Simulation summary

Crystal	Symmetry	System	Method	Result
Ga1 Hf2 Sb3	P-4m2, No. 115	-	Eliashberg theory (on r²SCAN's linear response, with PBEsol's spin-orbit correction)	Sommerfeld coefficient γ (r2SCAN, SOC-corrected where applicable) 7.87 mJ/(mol K²); Tc (anisotropic Eliashberg, r2SCAN, any SOC correction included) 1.1 K; λ 0.50; isotropic Eliashberg Tc 1.0 K; London magnetic penetration depth of the defect-free crystal (r2SCAN plus any SOC correction) 62 nm; clean-limit coherence length (r2SCAN, with any SOC correction) 543 nm
Ti6C3O2	C2/m	-	r²SCAN with the coupling to phonons	Sommerfeld coefficient γ (r2SCAN, SOC-corrected where applicable) 10.23 mJ/(mol K²)
Au7 Pd2	P-31m, No. 162	-	Eliashberg theory (on r²SCAN's linear response, with PBEsol's spin-orbit correction)	Sommerfeld coefficient γ (r2SCAN, SOC-corrected where applicable) 7.84 mJ/(mol K²); Tc (anisotropic Eliashberg, r2SCAN, any SOC correction included) 0.0 K; λ 0.13; isotropic Eliashberg Tc 0.0 K; λep⟨(ħω)²⟩ in r²SCAN, including any correction for spin–orbit coupling 20 meV²; logarithmic average phonon frequency ω_log in r2SCAN, including any spin-orbit correction 10.2 meV
C3 Hf1 Ti2	Immm, No. 71	-	Eliashberg theory (on r²SCAN's linear response, with PBEsol's spin-orbit correction)	Sommerfeld coefficient γ (r2SCAN, SOC-corrected where applicable) 2.03 mJ/(mol K²); Tc (anisotropic Eliashberg, r2SCAN, any SOC correction included) 0.0 K; λ 0.22; isotropic Eliashberg Tc 0.0 K; λep⟨(ħω)²⟩ in r²SCAN, including any correction for spin–orbit coupling 591 meV²; logarithmic average phonon frequency ω_log in r2SCAN, including any spin-orbit correction 43.1 meV
C2 Lu1 Nb1	R-3m, No. 166	-	Eliashberg theory (on r²SCAN's linear response, with PBEsol's spin-orbit correction)	Sommerfeld coefficient γ (r2SCAN, SOC-corrected where applicable) 1.74 mJ/(mol K²); Tc (anisotropic Eliashberg, r2SCAN, any SOC correction included) 0.0 K; λ 0.32; isotropic Eliashberg Tc 0.0 K; λep⟨(ħω)²⟩ in r²SCAN, including any correction for spin–orbit coupling 522 meV²; logarithmic average phonon frequency ω_log in r2SCAN, including any spin-orbit correction 27.0 meV
Cu7 Ni1	Fm-3m, No. 225	-	r²SCAN with the coupling to phonons	Sommerfeld coefficient γ (r2SCAN, SOC-corrected where applicable) 6.08 mJ/(mol K²)
Al4 Ni1 Zn1	P4/mcc, No. 124	spin-orbit: if heavy	r²SCAN with the coupling to phonons	Sommerfeld coefficient γ (r2SCAN, SOC-corrected where applicable) 7.24 mJ/(mol K²)
B4 C4 Nb7	Immm, No. 71	-	r²SCAN with the coupling to phonons	Sommerfeld coefficient γ (r2SCAN, SOC-corrected where applicable) 9.48 mJ/(mol K²)
TlPb	R-3m	-	Eliashberg theory (on r²SCAN's linear response, with PBEsol's spin-orbit correction)	Sommerfeld coefficient γ (r2SCAN, SOC-corrected where applicable) 5.20 mJ/(mol K²); Tc (anisotropic Eliashberg, r2SCAN, any SOC correction included) 5.4 K; λep (r2SCAN, with any SOC correction) 1.57; isotropic Eliashberg Tc (r2SCAN, SOC-corrected where applicable) 5.2 K; relative spread of the superconducting gap over the Fermi surface (r2SCAN, with any SOC correction) 34 %; London magnetic penetration depth of the defect-free crystal (r2SCAN plus any SOC correction) 47 nm
C2 Y3	P-3m1, No. 164	-	r²SCAN with the coupling to phonons	Sommerfeld coefficient γ (r2SCAN, SOC-corrected where applicable) 4.44 mJ/(mol K²)
Zr2PbC MAX phase	-	-	Eliashberg theory (on r²SCAN's linear response, with PBEsol's spin-orbit correction)	Sommerfeld coefficient γ (r2SCAN, SOC-corrected where applicable) 5.35 mJ/(mol K²); Tc (anisotropic Eliashberg, r2SCAN, any SOC correction included) 0.6 K; λ 0.42; isotropic Eliashberg Tc 0.4 K; defect-free London length λL 50 nm; clean-limit coherence length (r2SCAN, with any SOC correction) 1426 nm
Cu1 Rh3	I4/mmm, No. 139	-	r²SCAN with the coupling to phonons	Sommerfeld coefficient γ (r2SCAN, SOC-corrected where applicable) 15.39 mJ/(mol K²)